Within band alignment (HSE06, as a correction to r2SCAN+rVV10), the (110) surface of Li6MgTe4 (space group Cmcm) (against: InP) (remark: from the mean of two faces 0.5 eV apart) is found to have a barrier for electrons from InP by HSE06 at the most stable face of 2.13 eV, a barrier for holes from InP by HSE06 at the most stable face of -0.31 eV and a limiting barrier from InP by HSE06 of -0.31 eV.